a free-standing (010) film of 6 cation layers cut from monoclinic (P21/c) ZrO2, at +1.5% biaxial strain, bare; r2SCAN on r2SCAN+rVV10 geometries (remark: not checked against measurements); E_surf (mean of both faces, relative to the equally strained crystal) 1.46 J/m^2; energy with respect to strain-free monoclinic bulk (P21/c) 423.7 meV per cation; energy of the equally strained parent crystal relative to the unstrained bulk monoclinic (P21/c) phase 3.7 meV per cation; magnitude of the vacuum-level offset between the two faces 0.00 eV